| Compound | Symmetry | Functional | Remark | Result |
|---|---|---|---|---|
| face-centered cubic Au (110) on an orthorhombic LaOS (111) substrate, lattice match 2 | - | r2SCAN+rVV10 with HSE06 band edges | this method failed a lab check: a barrier's change between two metals on one substrate | n-type Schottky barrier height 1.61 eV; p-type Schottky barrier height 0.901 eV |
| P-43m Cu3NbSe4(110) on I-42d CuGaSe2(110) | - | r2SCAN+rVV10 | - | work of separation 0.664 J/m2; shortest interfacial contact distance 2.31 Å; dipole-induced potential shift at the interface -0.184 eV |
| P6/mmm YCo5(0001) on P63/mmc V2AlC(0001) | - | r2SCAN+rVV10 | - | work of separation 5.46 J/m2; shortest interfacial contact distance 2.48 Å; ΔΦ (film relative to the substrate) -0.483 eV |
| orthorhombic B<sub>4</sub>CaTa | Pbam, orthorhombic | r2SCAN | - | heat of formation -0.42 eV atom⁻¹ |
| cubic CoAl (110)/hexagonal Tm (0001) junction | - | r2SCAN+rVV10 | - | work of separation 3.56 J/m2; shortest interfacial contact distance 2.59 Å; ΔΦ (film relative to the substrate) 1.58 eV |
| orthorhombic Co<sub>2</sub>FeY<sub>2</sub> | Immm, orthorhombic | r2SCAN | - | mass density 6.46 g/cc; ΔE vs. competing phases 60 meV/atom; E<sub>coh</sub> 4.54 eV atom⁻¹; N(E<sub>F</sub>) 0.66 per eV per atom |
| trigonal HfTe<sub>2</sub> (0001) on a cubic AlAs (110) substrate | - | r2SCAN+rVV10 with HSE06 band edges | this method failed a lab check: a barrier's change between two metals on one substrate | n-type Schottky barrier height 1.07 eV; p-type Schottky barrier height 0.909 eV |
| tetragonal ZrS (001)/cubic LiCl (100) junction | - | r2SCAN+rVV10 | - | shortest interfacial contact distance 2.51 Å; dipole-induced potential shift at the interface 0.744 eV |
| cubic BeSe (110) covered by rhombohedral LaAlO<sub>3</sub> (11-20) | - | r2SCAN+rVV10 with HSE06 band edges | - | valence-band edge of the film above that of the substrate -3.32 eV; conduction-band edge of the film above that of the substrate -1.41 eV |
| face-centered cubic Al (100)/anosovite-type Ta<sub>3</sub>N<sub>5</sub> (023) junction | - | r2SCAN+rVV10 | - | shortest interfacial contact distance 1.82 Å; dipole-induced potential shift at the interface -0.322 eV |
| Pnma SrZrO3(001) on F-43m BAs(110) | - | r2SCAN+rVV10 | - | work of separation 1.99 J/m2; shortest interfacial contact distance 1.45 Å; dipole-induced potential shift at the interface -2.40 eV |
| trigonal HfN<sub>3</sub>Sc<sub>2</sub> | P-3m1, trigonal | r2SCAN | - | exothermicity of the reaction with Mg(s) 0.00 eV per Mg atom; relative mass increase Δm/m<sub>0</sub> for the first Mg uptake step 0.0 % |
| hexagonal YCuO<sub>2</sub> (11-20) covered by monoclinic Al<sub>2</sub>O<sub>3</sub> (100) | - | r2SCAN+rVV10 with HSE06 band edges | - | valence-band edge of the film above that of the substrate -1.93 eV; conduction-band edge of the film above that of the substrate 0.782 eV |
| LaAlO<sub>3</sub> (10−14)–Ni (001) interface | - | r2SCAN+rVV10 | this method failed a lab check: a work of adhesion's change between two substrates | work of separation 1.61 J/m2; adhesion work (no more than twice the surface energy of the metal) 1.61 J/m2; wetting angle 117 ° |
| Pm-3m ScAl3(100) on P212121 GeF2(011) | - | r2SCAN+rVV10 with HSE06 band edges | this method failed a lab check: a barrier's change between two metals on one substrate | n-type Schottky barrier height 2.29 eV; p-type Schottky barrier height 2.85 eV |
| SnS/PdSe<sub>2</sub> heterobilayer | - | HSE06 with r2SCAN's spin-orbit shift | - | computed band gap E<sub>g</sub> of the bottom layer 2.25 eV; computed band gap E<sub>g</sub> of the top layer 2.13 eV |